Calculated properties

Within r2SCAN+rVV10, an Al atom (in AlCl2; bonded to 2 Cl, and to 2 Al of the surface) of the adsorbed product of the step AlCl3 → AlCl2* + Cl* on bare Al(111) (coverage 0.91 per nm²) (remark: the product may have lower forms) is found to have a smallest bond length d(Al–Cl) of 2.10 angstrom, a d_max(Al–Cl) of 2.24 angstrom, a shortest bond length Al-Al (to the surface) of 2.62 Å, a longest bond length Al-Al (to the surface) of 2.63 Å and a height z (z = 0 at the top heavy atom of the adsorbate-free surface) of 2.1 angstrom. the elementary step *H2O2 → *OOH + *H on Rh(111) in the presence of 1.9 adsorbed MeCp per nm² (1.57 nm² cell) was studied in optB88-vdW//rev-vdW-DF2 (remark: the same calculation in rev-vdW-DF2 missed its lab check on clean surfaces' barriers; any barrier to entering the layer is left out), where its ETS − E(gas-phase reactant) equals -0.26 eV. Within r2SCAN ΔSCF on r2SCAN+rVV10 geometries, a C atom (bonded to 2 H and C, and to Hf of the surface) of intact adsorbed AlEt3 on fluorinated monoclinic HfO2(-111) surface (18.3 F/nm²) (coverage 0.76 per nm²) (remark: its lab check passed, but had no case like this; the surface is metastable, as it has a lower form; partly dissociated, with a bond stretched by over 18%; a bond of the surface opens) is found to have a C 1s binding energy (referenced to the vacuum level of the adsorbate-free surface, calibrated to one measured line) of 290.26 eV. Within rev-vdW-DF2//r2SCAN+rVV10, the etch step HBr(g) → Br (on 1 Ga) + H (on 1 P) (HBr splitting its H-Br bond, starting over Ga and P) on GaP(110) at zero adsorbate coverage (1.25 nm² cell) (remark: not checked against measurements) is found to have a pre-reaction adsorption energy, negative for a bound state of -0.36 eV, a reaction energy from the separated reactants to the product of -1.39 eV and a reaction energy of the same dissociation from separated reactants to the lowest-energy product found (bonding may differ from the equation) of -1.55 eV. Within B3LYP-D4/C-PCM, the intermediate in the aqueous oxidation of the Si-Ge bond of SiH(GeH3)(OH)-GeH3 (a cluster model of SiGe) by H2O2 with F⁻ (3 further explicit waters, etchant at 1 mol/L, its parts already together, multistep oxidation; at this point: adduct) is found to have a Si-Ge bond distance (bond to the leaving group) of 2.405 angstrom. Within ωB97M-V//ωB97X-D3(BJ), gaseous IrCp(CO)(thf) (name: carbonyl(cyclopentadienyl)(tetrahydrofuran)iridium) is found to have a proportion of C 2p character in the vertically ionised molecular orbital of 46 %, a proportion of Ir 5d character in the vertically ionised molecular orbital of 43 %, a proportion of O 2p character in the vertically ionised molecular orbital of 6 % and a hole-orbital RMS radius (vertical ionisation) of 2.0 angstrom. Within transition-state theory on RPBE//r2SCAN+rVV10, the reaction Cl* + H* → HCl(g) (recombinative desorption) at two bonded surface atoms (Ga-Cl and As-H) on otherwise adsorbate-free GaAs(110) surface (1.35 nm² cell) (remark: r2SCAN+rVV10 missed its lab check on barriers) is found to have a decadic logarithm of the kinetic constant for passing over the barrier, k in s⁻¹, at 400 °C of 4.1, a decadic logarithm of the kinetic constant for passing over the barrier, k in s⁻¹, at 550 °C of 5.7 and a decadic logarithm of the kinetic constant for passing over the barrier, k in s⁻¹, at 700 °C of 6.9. Within rev-vdW-DF2, a HfSe2/CuInP2Se6 heterostructure (monolayer on polar monolayer) (√3×√3 on 1×1 cells, rotated by 30°, the polar layer strained to fit, as the polar layer's dipole switches from away from HfSe2 to toward it) (remark: not checked against measurements; sensitive to the choice of valence shells) is found to have a ΔE of -0.50 meV/Å^2.